First-principles data

HSE06 at r2SCAN's lattice predicts that the Si$_{\mathrm{Al}}$–Li$_{\mathrm{Al}}$ center in 2H-aluminum nitride (q = 0, point group C1) has a smallest bond length r(Si–N) at the defect centre of 1.712 Å and a ⟨d(Li–N)⟩ over 3 N neighbors of the defect Li of 1.970 Å.